DFT results

AgZn2GaS4 (I-42m) / mTASK / average electron effective mass: 0.24 m0
CsGeTeS2 (P1) / r2SCAN+SOC / average electron effective mass: 0.65 m0